- magnesium volume diffusion in crystalline fcc copper: RPBE (remark: the same calculation in r2SCAN missed its lab check) migration energy of the Mg–vacancy pair on Cu sites 0.66 eV